Calculated properties

Crystal  Space group  Case  Method  Remark  Result
the aqueous cleavage of the Si-O bond of Si(OH)F2-OSiH3 (a cluster model of SiO2) by OH⁻  -  4 further explicit waters, etchant at 1 mol/L, associative path  r2SCAN-D4/SMD//B3LYP-D4  this method missed its lab check  Gibbs energy barrier at 25 °C (largest rise from the reactants or any minimum reached first) 53.1 kJ/mol; log10 of the Eyring rate per bond in s⁻¹ (25 °C, 1 mol/L of etchant) 3.5
amorphous 3:1:1 indium-gallium-zinc oxide  -  O atom (bonded to 1 In, 1 Ga and 2 Zn; 3.56 Å from the defect) at an O vacancy (charge +2; the missing O was bonded to 2 In and 2 Zn; nearest metals In at 2.0 Å, In at 2.2 Å, Zn at 2.6 Å, Zn at 2.9 Å and Zn at 3.1 Å)  r²SCAN  such values missed their lab check; a learned potential made the glass; includes a lasting rearrangement of the glass  quadrupole coupling C_Q of ¹⁷O 2.87 MHz; field-gradient asymmetry η 0.26
amorphous In-Ga oxide (In:Ga = 1:2)  -  O atom (bonded to 1 In and 2 Ga; 2.82 Å from the defect) at interstitial H (charge -1; as H on metal; nearest metals Ga at 1.6 Å, In at 2.5 Å, Ga at 2.7 Å, Ga at 2.8 Å and In at 3.5 Å)  LAK on r2SCAN geometries  such values missed their lab check; a learned potential made the glass; usually not the lowest form at this charge; includes a lasting rearrangement of the glass  quadrupole coupling C_Q of ¹⁷O 4.77 MHz
monoclinic (P21/c) ZrO2 with Se on 1.56% of the anion sites  -  stress-free, Zr32O63Se cell  DFT-LDA  not checked against measurements  energy relative to the polar Pca21 phase -46.6 meV per formula unit
orthorhombic disilicon dinitride oxide  Cmc2$_1$  Ni-on-Si substitution (Ni$_\text{Si}$), net spin moment: 4 μB for charge 0, 3 μB for charge -1  DD-r2SCAN  the spin is unsure; such barriers missed their lab check, and real ones can be far lower  Marcus capture barrier (hole capture at charge -1) 0.24 eV
hydroxylated α-Al2O3(1-102), with 4.1 terminal OH and 4.1 bridging OH per nm²  -  surface Al atom (bonded to 5 O, and to N of the adsorbate; 1.6 Å below the adsorbate-free surface's top heavy atom) beside intact adsorbed pyridine, coverage 0.82 per nm²  r2SCAN ΔSCF on r2SCAN+rVV10 geometries  its calibration, in a metal, may not carry over  core-level Al 2p3/2 binding energy (from the vacuum level of the adsorbate-free surface, calibrated to one measured line) 79.07 eV
solid Er(C14H26NO2)3 (C14H26NO2 has SMILES COCCN=C(C=C([O-])C(C)(C)C)C(C)(C)C)  -  P21/c molecular crystal with 4 formula units in the primitive unit cell  r2SCAN-D4//rev-vdW-DF2  the same calculation in rev-vdW-DF2 missed its lab check on differences between like compounds  static sublimation energy (no vibrations) 159.8 kJ/mol; sublimation enthalpy at 298 K (estimated as the static energy minus 2RT) 154.9 kJ/mol; D4 dispersion part of the static sublimation energy 125.0 kJ/mol
reduced-density amorphous InGaZnO$_4$ (ρ = 4.75 g cm⁻³)  -  O atom (neighbours Ga at 1.84 Å (which has 4 O), In at 2.11 Å (6 O), In at 2.20 Å (5 O)), pristine, quenched model 7, 1 eV broadening, energies calibrated against the measured ZnO peak  r2SCAN with half a core hole  not checked against measurements; a learned potential made the glass  peak cross-section of the O K-edge absorption (1st of 4 peaks) 1.23 Mb; peak cross-section of the O K-edge absorption (2nd of 4 peaks) 0.88 Mb; peak cross-section of the O K-edge absorption (3rd of 4 peaks) 0.75 Mb; peak cross-section of the O K-edge absorption (4th of 4 peaks) 0.65 Mb
a-SiO$_2$ between two TaN(001) contacts (4.0 extra O/nm²)  -  Ta atom (bonded to 5 N at 2.18 to 2.34 Å; 1.9 Å from the defect's centre; 4.4 Å into the electrode from the electrode's other outer plane) at an N vacancy (4.4 Å into the electrode from the electrode's outer plane) in a stack  r²SCAN  one small model of the interface  Bader charge of Ta (ground state) 1.39 e
Al-substituting Ta at the [001] symmetric tilt Σ5 (310) grain boundary in CsCl-type IrAl  -  0.85 nm² per solute atom  RPBE  not checked against measurements  Rice-Wang change in the work of separation per solute atom (negative if embrittling) (solute left where the cleavage finds it) 0.91 eV
Ru_6 cluster on the hydroxylated ($\bar{1}$11) surface of monoclinic HfO$_2$ with 2.3 nm⁻² terminal OH and 2.3 nm⁻² bridging OH  -  most stable cluster geometry obtained, surface reaction not included  r2SCAN+rVV10  this method missed its lab check; rests on an intact structure that is metastable against reacting with the surface  energy per atom relative to the bulk metal 2.47 eV; binding energy per atom against free atoms (positive if bound) 4.20 eV; energy to split into adsorbed clusters of 4 and 2 atoms 4.00 eV; energy to split into adsorbed clusters of 3 and 3 atoms 4.17 eV
Ru(tmm)(CO)3 adsorbed on Al-terminated RuAl(100) precovered with 3.1 CH3CH(CH2)CH3 per nm²  -  1.61 nm² cell, tmm: trimethylenemethane  rev-vdW-DF2  -  net Bader charge on the adsorbate -1.70 e; work function change on adsorption 0.41 eV; highest harmonic wavenumber of the adsorbate 3113 cm-1
3-layer stack of α-In2Se3-type Ga2Se3 (fourfold side up) in AcBbA BaCcB CbAaC stacking  -  registry given bottom first, anions in caps  DFT-LDA  not checked against measurements; rough, as the gap is nearly or fully closed; the LDA lacks long-range dispersion  interlayer binding energy (per interface) 10.64 meV/Å²
α-cristobalite SiO$_2$(101) containing 4.9 Si–H bonds per nm²  -  C atom (in C5H9O2; bonded to 3 H and C; one of 2 alike) of reacted acetylacetone (enol) (turned into C5H9O2 (with H from the slab, on Si)), θ = 0.61 nm⁻²  r2SCAN on r2SCAN+rVV10 geometries  other products may be lower  Bader charge of C (ground state) 0.01 e; Bader charge of C (with the core hole, counting its charge) -1.09 e; adsorbate's gain of Bader electrons with the core hole (which overstates the charge transfer) 0.06
otherwise H-covered 3C-SiC(001)-2×1  -  reaction SiH2(g) → SiH2* (addition to dangling bonds; the Si atom bridges the two sites) at the two atoms of one dimer (bare Si and bare Si), 1.52 nm² cell  HSE06-D3(BJ)//r2SCAN+rVV10  not checked against measurements; a structure isn't fully relaxed  reaction energy (from the separated reactants to the product, at the best site found) -4.12 eV
H-terminated Si(110) (apart from the reaction site)  -  band of the bend of SiH bonded to three Si (4 modes per cell) at the reacting site after the step Ga(CH3)3(g) → Ga(CH3)2* + CH3* (at two bonded surface atoms (bare Si and bare Si)), lateral cell size 1.3 nm²  r2SCAN+rVV10  not checked against measurements; the product may have lower forms  infrared intensity (per cell, field normal to the surface) 3.3 km/mol
bare Mo(110)  -  C atom (bonded to 2 H, C and Si) of intact adsorbed (3-aminopropyl)triethoxysilane, coverage 0.65 per nm²  RPBE ΔSCF on r2SCAN+rVV10 geometries  not checked against measurements  core-level C 1s binding-energy shift (relative to C bonded to 2 H, C and Si in gaseous APTES, after adding the adsorbate-free surface's work function) -0.17 eV
O interstitial in amorphous In-Ga-Zn-O (In:Ga:Zn = 2:1:1)  -  mean across sites  r2SCAN + transition-state theory  a learned potential made the glass; not checked against measurements; it may sooner change its charge at most sites; a lower hop is often missed  log10 of the lowest-barrier hop's rate per second (charge 0, the O-O bond passes to another pair of O, at 100 °C) -1.0; log10 of the lowest-barrier hop's rate per second (charge 0, the O-O bond passes to another pair of O, at 250 °C) 3.0; log10 of the lowest-barrier hop's rate per second (charge 0, the O-O bond passes to another pair of O, at 400 °C) 5.2
SiHCl2 adsorbed on Si-terminated tetragonal MoSi2(112) precovered with 6.5 Br per nm²  -  1.24 nm² cell  rev-vdW-DF2  the surface itself rearranges; the layer rearranges into a higher form than its reference, and a lower one may exist; the layer has a lower arrangement that the search missed  shortest bond from adsorbate Si to surface Mo 2.51 Å; shortest bond from adsorbate Si to surface Si 2.55 Å; shortest bond from adsorbate H to surface Si 1.65 Å; longest Cl-Si bond length within the adsorbate 2.08 Å; Si-H bond length within the adsorbate 1.73 Å
bare rutile GeO2(110)  -  etch step CHF3(g) → CHF2 (on 1 O) + F (on 1 Ge) (CHF3 breaking its C-F bond), 1.07 nm² cell  HSE06-D3(BJ)//r2SCAN+rVV10  not checked against measurements; a lower path may exist; sensitive to the slab's thickness  activation barrier (from the adsorbed state) 1.32 eV; transition-state energy (relative to the separated reactants) 0.82 eV; reverse barrier 2.35 eV; overall barrier (largest rise from any state to a later one) 1.32 eV
amorphous In-Ga oxide (In:Ga = 1:1)  -  O atom (bonded to 2 In and 1 Ga at 1.82 to 2.29 Å), defect-free, quenched sample 8  LAK on r2SCAN geometries  such values missed their lab check; a learned potential made the glass  quadrupole coupling C_Q of ¹⁷O 4.27 MHz
SiCl$_4$* dissociation to SiCl$_3$* + Cl* over Si-precovered, Si-terminated tetragonal WSi$_2$(112) (14.5 adatoms/nm²)  -  simulation cell of 1.24 nm² in the surface plane  rev-vdW-DF2  this method missed its lab check on clean surfaces' barriers; the search may have missed a lower arrangement of the layer; the saddle is mainly another motion than the bond's breaking  energy of the transition state relative to the gas-phase reactant 0.00 eV
Ta(CH$_3$)$_2$(NH)Cl$_2$_ad + H_ad → Ta(CH$_3$)(NH)Cl$_2$_ad + CH$_4$_ad on TaN(10$\bar{1}$1) (ε phase, N-terminated)  -  -  RPBE//rev-vdW-DF2  this method puts whole depositions too far uphill  reaction energy (each species adsorbed separately) -0.75 eV
GeS$_2$ with an amorphous structure  -  reaction Ge-S + HBr → Ge-Br + H-S of one molecule with one Ge-S bond, on average for 3 bonds taken as representative  rev-vdW-DF2 on r2SCAN+rVV10 geometries  barely checked against measurements; a learned potential made the glass; probably about 0.2 eV too low, to judge by coupled cluster on molecules  transition-state energy (relative to the free gas and the empty glass) 0.69 eV; activation barrier (from the molecule's lowest state beside the bond) 0.80 eV
gas-phase protolysis Pt(CH3)2CpF + HF → Pt(CH3)CpF2 + CH4  -  -  PW6B95-D3(BJ)//ωB97X-D3(BJ)  the same calculation in ωB97M-V missed its lab check on transition metals' reaction enthalpies  reaction enthalpy at 298 K 23.8 kJ/mol
gaseous RhH(PF3)2  -  name: hydridobis(trifluorophosphine)rhodium  binary-encounter-Bethe (BEB) theory on G0W0 levels//ωB97X-D3(BJ)  not checked against measurements  total electron-impact ionization cross section at 10 eV 0.317 Å²; total electron-impact ionization cross section at 12 eV 1.10 Å²; total electron-impact ionization cross section at 15 eV 2.45 Å²; total electron-impact ionization cross section at 20 eV 5.34 Å²; total electron-impact ionization cross section at 30 eV 10.9 Å²; total electron-impact ionization cross section at 50 eV 16.3 Å²
interstitial H in amorphous In-Si oxide (In:Si = 14:1)  -  152-atom sample no. 3  HSE06 + transition-state theory with r2SCAN prefactors  a learned potential made the glass; the activation energy is too high, to judge by measurements on In-Ga-Zn oxides  activation energy of the defect's diffusivity (charge +1, 100 to 400 °C) 1.27 eV; log10 of the diffusivity's Arrhenius prefactor in cm²/s (charge +1, 100 to 400 °C) -1.2
isolated Sb adatom on the bare TaC(100) surface  -  -  RPBE  not checked against measurements  adsorption energy from the free atom (negative if bound) -2.550 eV
rhombohedral perovskite lanthanum aluminum oxide  -  N-on-O substitution paired with an O monovacancy (N$_\text{O}$–V$_\text{O}$), charge -1, atom: O with 2 Al at 1.88 to 1.92 Å and 4 La at 2.52 to 2.81 Å, 2.7 Å from the defect  PBEsol ΔSCF on r2SCAN geometries  such values missed their lab check  core-level O 1s binding-energy shift (relative to the perfect crystal) -0.21 eV
β-Si$_3$N$_4$ (0001) facet functionalized with NH$_2$ at 6.0/nm² and NH at 6.0/nm²  -  N atom (in C4H13N2Si; bonded to 2 H and Si; accepting an H bond from N) of the adsorbed product of the step N-SiH2(NHtBu)* + NH2 → N-SiH(NH2)(NHtBu)* + H (earlier: SiH2(NHtBu)2 binds at N-H and loses NHtBu as tBuNH2), θ = 0.67 nm⁻²  r2SCAN ΔSCF on r2SCAN+rVV10 geometries  its lab check passed, but had no case like this; the product may have lower forms  core-level N 1s binding energy (from the vacuum level of the adsorbate-free surface, calibrated to one measured line) 402.78 eV; core-level N 1s binding-energy shift (relative to the substrate's own line) 2.36 eV; initial-state part of the N 1s shift (relative to the substrate's own line) 1.11 eV; final-state (screening) part of the N 1s shift (relative to the substrate's own line) 1.25 eV
O vacancy near the SiO$_2$/4H-SiC(1$\bar{1}$00) interface  -  d = 5.5 Å from interface 1 into a-SiO$_2$, local coordination 2 × Si  HSE  one site in one model  net spin moment (charge state 0) 0.00 μB; shortest distance across the vacancy, Si-Si (charge state 0) 2.56 Å
gas-phase dissociation VCl3(OtBu) → VCl3 + OtBu  -  -  PBE0-D3(BJ)//ωB97X-D3(BJ)  not checked against measurements  bond dissociation energy at 0 K 3.32 eV